First-principles data

Calculations on Fe3Sn2V3 [#187] (under uniaxial strain of +4.5% in the [0001] direction) with optB88-vdW yield a calculated VBM–CBM gap of 0.00 eV. With LDA, we obtain for In2Sb2Se3Te3 [Cm] (on the lattice of Bi2Sb2Se3Te3) (remark: doubtful: the gap is so narrow that the bands may be crossed or inverted) a calculated VBM–CBM gap of 0.11 eV. Calculations on Ge5Si7 [#156] (under uniaxial strain of -1% in the [1-100] direction) with HSE yield a calculated VBM–CBM gap of 0.62 eV. With GGA-PBE, we obtain for BiP3Y2 [#187] a calculated VBM–CBM gap of 0.00 eV. Calculations on cubic BaO3Zr [#221] (biaxially strained by -0.8% in the (110) plane) with GW (G₀W₀@LDA) yield a calculated VBM–CBM gap of 4.72 eV. Experimentally, unstrained BaO3Zr (cubic perovskite, Pm-3m) has a band gap of 5.3 eV. Calculations on Al3In2N8Sc3 [#8] (Cm site ordering, fraction of unlike pairs = 50%) with HSEsol yield a calculated VBM–CBM gap of 2.34 eV. With r²SCAN, we obtain for Ge2S5Sb2 [#8] a calculated VBM–CBM gap of 0.25 eV. Calculations on CoTaW2 [#216] (biaxially strained by +3% in the (001) plane) with GGA-PBEsol (remark: not the ground state) yield a calculated VBM–CBM gap of 0.00 eV. Calculations on CdGa2Te4 [I-4] (on the lattice of CdIn2Te4) with r²SCAN yield a calculated VBM–CBM gap of 1.23 eV. With PBEsol0, we obtain for Sc3In2N5 [I4/mmm] (remark: doubtful: the step to a band edge, which was taken from another method's bands, may not hold here) a calculated VBM–CBM gap of 1.94 eV. With vdW-DF-C09, we obtain for GeO8Pb2Si [#12] (constrained to the Sn2GeSiO8 lattice) a calculated VBM–CBM gap of 0.63 eV. With GW (G₀W₀@PBE), we obtain for WMoO6 [Amm2] a calculated VBM–CBM gap of 2.56 eV.